Calculated properties

With r2SCAN, without spin-orbit coupling, over all directions, we obtain for Ta7HfSbTeO25 (space group Amm2) an average electron effective mass of 0.56 mₑ. With HSE06 with spin-orbit coupling where it matters, over all directions, we obtain for BiLiSe2 (space group R-3m) an average electron effective mass of 0.24 mₑ. With r2SCAN+rVV10, without spin-orbit coupling, over all directions, we obtain for Mg2GeS4 (space group Imma) an average electron effective mass of 0.44 mₑ. With r2SCAN, without spin-orbit coupling, over all directions, we obtain for AlSiO2N (space group Cc) an average electron effective mass of 0.46 mₑ. Calculations on Ca4LiNaSb2O2 (space group P2/m) with HSE06 with spin-orbit coupling where it matters, over all directions yield an average electron effective mass of 0.33 mₑ. Calculations on CaGa2P2 (space group R-3m) with HSE06 with spin-orbit coupling where it matters, over all directions yield an average electron effective mass of 0.34 mₑ. With HSE06 with spin-orbit coupling where it matters, over all directions, we obtain for YInS2 (space group R-3m) an average electron effective mass of 0.88 mₑ. With HSE06 with spin-orbit coupling where it matters, over all directions, we obtain for HfSeS (space group P3m1) an average electron effective mass of 0.59 mₑ. Calculations on PtGeS (space group Pca21) (carriers: electrons) with HSE06 without spin-orbit coupling, over all directions yield an average electron effective mass of 0.26 mₑ. Calculations on HfAl6Sr7O18 (space group R-3) (carriers: electrons) with HSE06 with spin-orbit coupling where it matters yield an average electron effective mass of 0.42 mₑ. Calculations on PbTlF3 (space group R3m) with HSE06 with spin-orbit coupling where it matters yield an average electron effective mass of 1.03 mₑ. With HSE06 with spin-orbit coupling where it matters, over all directions, we obtain for ZnGeN2 (space group Pmc21) an average electron effective mass of 0.22 mₑ. With HSE06 with spin-orbit coupling where it matters, we obtain for InZnON (space group Pca21) an average electron effective mass of 0.15 mₑ. With r2SCAN, without spin-orbit coupling, over all directions, we obtain for strontium iodide (SrI2) (space group P42/mnm) an average electron effective mass of 0.66 mₑ. With r2SCAN, without spin-orbit coupling, over all directions, we obtain for NH4AlGeO4 (space group Pna21) an average electron effective mass of 0.47 mₑ. With HSE06 with spin-orbit coupling where it matters, we obtain for magnesium gallate (MgGa2O4) (space group Imma) an average electron effective mass of 0.31 mₑ.